Calculated properties

trigonal CaMg2As2 (P-3m1), Li atom occupying a Mg lattice site (Li(Mg)) / r²SCAN with HSE06 band edges / (0/-1) acceptor level above the valence band 0.03 eV / (0/-1) acceptor level below the conduction band 1.88 eV